Simulation summary

Task: estimate the vdW-DF3-opt2 result for AuCu5P (space group #123).
Answer: DOS within ~0.2 eV of EF 0.374 states/eV per atom

Q: What does r2SCAN give for CuAl2SbSe2 (space group #119)?
A: The me* is 0.15 m_0.

Task: estimate the PBE0 result for Nb2Sn3S10 (space group C2/m) (remark: doubtful: the cells may differ in a second way, such as a distortion that only some of them made, so their differences needn't come from the stated change).
Answer: calculated energy band gap 1.03 eV

Task: estimate the LDA result for Ga4TeSe3 (space group #8) (+2.4% strain along [010], no Poisson relaxation).
Answer: calculated energy band gap 0.38 eV

Q: What does r2SCAN give for Hf2BiAs (space group #166)?
A: The formation energy is -0.62 eV atom⁻¹.

Q: What does MS0 give for Cs2ScBr5 (space group P4/mmm) (on the lattice of Cs2ScCl5)?
A: The calculated direct band gap is 3.333 eV.

Task: estimate the optB88-vdW result for In2Sb4N3P3 (space group P3m1).
Answer: DOS within ~0.4 eV of EF 0.373 states/eV per atom

Task: estimate the PBEsol result for Ti3Ru4Zn (space group #166).
Answer: softest optical mode frequency at q = 0 (negative if unstable) 138.5 1/cm